{"compound": "monoclinic ZrTl₄Te₄", "space_group": "C2/m", "method": "M06-SX", "calculated maximum gap around the Fermi energy [eV]": 1.145, "calculated occupied-unoccupied gap [eV]": 1.145}
{"compound": "monoclinic CoNb₂Si₂(1 0 0)", "space_group": "C2/m", "system": "8.4 Å slab", "method": "r2SCAN+rVV10", "surface energy per unit area [J/m2]": 2.91}
{"compound": "rhombohedral IrBa₄O₆", "space_group": "R3̄c", "system": "rubidium-on-barium substitution (8-fold site), substitution level 1/16", "method": "revPBE0", "calculated maximum gap around the Fermi energy [eV]": 1.300, "calculated occupied-unoccupied gap [eV]": 0.639, "net spin magnetisation per cell [Bohr magnetons]": 5, "maximum local spin moment [Bohr magnetons]": 0.805}
{"compound": "rhombohedral ordered YGa₁.₅Al₁.₅", "space_group": "R3̄m", "system": "neutral yttrium on the gallium site, pure-element reservoirs, 32-atom supercell", "method": "hybrid DFT (HSE06)", "remark": "doubtful: it includes the strain energy of another functional's geometry", "formation energy [eV]": 0.29}
{"compound": "cubic MgO", "space_group": "Fm3̄m", "system": "arsenic-on-magnesium substitution, substitution level 1/27", "method": "DFT (r2SCAN)", "substitution energy E_sub [eV]": 9.04}
{"compound": "orthorhombic WNb₂Si₆", "space_group": "C222", "method": "DFT-PBEsol", "heat of formation [eV atom⁻¹]": -0.57}
{"compound": "monoclinic PdNiCo₆Fe", "space_group": "Cm", "method": "MACE-MPA-0 (machine-learned potential)", "V/N [Å³ per atom]": 11.7}
{"compound": "orthorhombic ordered Hf₀.₇₅Zr₀.₂₅Ru", "space_group": "Pmmm", "system": "neutral hafnium-site vacancy (site 2 of 2), 32 atoms per supercell", "method": "DFT-PBEsol", "N(E) within ~0.4 eV of EF [states/eV per atom]": 0.321}
{"compound": "Ta2NbN3", "space_group": "P63/mmc", "method": "SCAN", "N(E) within ~0.4 eV of EF [states/eV per atom]": 0.255}
{"compound": "cubic IrCrTi₂(1 1 0)", "space_group": "Fm3̄m", "system": "4.3 Å slab", "method": "hybrid DFT (HSE06)", "N(E) within ~0.2 eV of EF [states/eV per atom]": 0.540, "spin polarization ratio near the Fermi energy [%]": 9.69, "maximum local spin moment [Bohr magnetons]": 3.824}
{"compound": "VSi2", "space_group": "I4/mmm", "system": "neutral H interstitial, 27-atom cell, V-rich", "method": "DFT (LDA)", "remark": "doubtful: it includes the strain energy of another functional's geometry", "formation energy [eV]": -0.10}
{"compound": "cubic Zn₃BeTe₄", "space_group": "P4̄3m", "method": "revPBE0", "calculated maximum gap around the Fermi energy [eV]": 3.408, "calculated occupied-unoccupied gap [eV]": 3.408}
{"compound": "tetragonal Pd₂YMg(1 1 0)", "space_group": "P4/mmm", "system": "7.1 Å slab", "method": "DFT (r2SCAN)", "E_vac − EF [eV]": 3.61}
{"compound": "triclinic KCl₃", "space_group": "P1̄", "system": "tellurium-on-chlorine substitution (4-fold site), substitution level 1/24", "method": "DFT (r2SCAN)", "calculated maximum gap around the Fermi energy [eV]": 0.882, "calculated occupied-unoccupied gap [eV]": 0.817}
{"compound": "monoclinic RuLa₂Ca(1 0 0)", "space_group": "C2/m", "system": "18.8 Å slab", "method": "HSE12", "calculated energy band gap [eV]": 0.00}
{"compound": "rhombohedral AuPtRh₂Mg₄(101̄0)", "space_group": "R3̄m", "system": "3.8 Å slab", "method": "DFT-PBEsol", "remark": "doubtful", "N(E) within ~0.2 eV of EF [states/eV per atom]": 0.500}
{"compound": "tetragonal Al₄Pd₃Ca₂Ge", "space_group": "P4̄m2", "system": "yttrium-on-calcium substitution, substitution level 1/8", "method": "DFT (r2SCAN)", "substitution energy E_sub [eV]": -0.56}
{"compound": "orthorhombic AlZr₂Si₂(1 0 0)", "space_group": "Immm", "system": "7.7 Å slab", "method": "rev-vdW-DF2", "remark": "doubtful: it includes the strain energy of another functional's geometry", "surface energy per unit area [J/m2]": 1.95}
{"compound": "tetragonal Ir₄FeRu₄(1 0 1)", "space_group": "I4/mmm", "system": "6.8 Å slab", "method": "DFT (r2SCAN)", "N(E) within ~0.2 eV of EF [states/eV per atom]": 1.124, "spin polarization ratio near the Fermi energy [%]": 3.69, "maximum local spin moment [Bohr magnetons]": 3.216}
{"compound": "rhombohedral Al₂Zn₂Pd₃(0001)", "space_group": "R3̄m", "system": "20.4 Å slab", "method": "r2SCAN-L", "remark": "doubtful: it includes the strain energy of another functional's geometry", "surface energy per unit area [J/m2]": 1.13}
{"compound": "orthorhombic AlCu₅Ni₆(0 0 1)", "space_group": "Immm", "system": "16.0 Å slab", "method": "r2SCAN+rVV10", "E_vac − EF [eV]": 4.89}
{"compound": "trigonal SnLiCsCl₆(112̄0)", "space_group": "P312", "system": "13.0 Å slab", "method": "hybrid DFT (HSE06)", "mean nearest-neighbor separation [angstrom]": 2.491, "film thickness t from the outermost nuclear positions [angstrom]": 13.06, "smallest interatomic separation [angstrom]": 2.170}
{"compound": "rhombohedral ordered Ga₀.₂₅Al₀.₇₅P₀.₂₅Sb₀.₇₅", "space_group": "R3m", "system": "neutral gallium-site vacancy, 32 atoms per supercell", "method": "optB88-vdW", "N(E) within ~0.4 eV of EF [states/eV per atom]": 0.284}
{"compound": "monoclinic YLaO₃", "space_group": "C2/m", "method": "DFT-PBEsol", "V/N [Å³ per atom]": 14.7}
{"compound": "rhombohedral PtMgO₃", "space_group": "R3c", "system": "zinc-on-magnesium substitution, substitution level 1/8", "method": "DFT (r2SCAN)", "remark": "doubtful", "extinction coefficient at 589 nm": 0.415}
{"compound": "TiTa5C3", "space_group": "R3", "system": "neutral O interstitial, 36-atom cell", "method": "TM", "N(E) within ~0.4 eV of EF [states/eV per atom]": 0.388}
{"compound": "monoclinic SnBa₅S₆", "space_group": "C2/m", "method": "SCAN+rVV10", "remark": "doubtful: it includes the strain energy of another functional's geometry", "heat of formation [eV atom⁻¹]": -2.11}
{"compound": "triclinic BiY₃O₇", "space_group": "P1̄", "system": "hafnium-on-bismuth substitution (site 2 of 2), substitution level 1/4", "method": "DFT (r2SCAN)", "net spin magnetisation per cell [Bohr magnetons]": 1, "maximum local spin moment [Bohr magnetons]": 0.447}
{"compound": "rhombohedral Al₂BiLaO₆", "space_group": "R3", "system": "tin-on-bismuth substitution, substitution level 1/4", "method": "SOGGA11-X", "calculated occupied-unoccupied gap [eV]": 2.935, "net spin magnetisation per cell [Bohr magnetons]": 1, "maximum local spin moment [Bohr magnetons]": 0.422}
{"compound": "orthorhombic perovskite NbKO₃", "system": "bismuth-on-niobium substitution, substitution level 1/6", "method": "PET-OMat-S (machine-learned potential)", "substitution energy E_sub [eV]": 6.88}
{"compound": "orthorhombic SnGeTe₃(0 1 0)", "space_group": "Ima2", "system": "12.6 Å slab", "method": "hybrid DFT (HSE06)", "remark": "doubtful", "N(E) within ~0.2 eV of EF [states/eV per atom]": 0.235}
{"compound": "hexagonal FeV₃Hf₂", "space_group": "P6₃/mmc", "method": "hybrid DFT (HSE06)", "remark": "doubtful: it includes the strain energy of another functional's geometry", "heat of formation [eV atom⁻¹]": 0.08}